First-principles data

NiAs-type PtSb in P63/mmc, compare: mixture by LDA against the same mixture → E(compound) − E(competing-phase mixture) in DFT-LDA -28 meV per atom
stannite Cu2CdSiTe4 in I-42m by HSEsol → calculated Eg^dir 1.34 eV, calculated energy gap including spin-orbit interaction 1.10 eV, theoretical density 5.93 g cm⁻³, E_compound − E_competing phases -13 meV per atom [lab value: density 5.8811 g/cm³ (tetragonal, calculated from X-ray cell)]
CaGeP2 in I-42d by HSE06 → net magnetic moment μ 0.0 μB/atom
KCl7 in P21/m by r²SCAN → heat of formation -0.6 eV per atom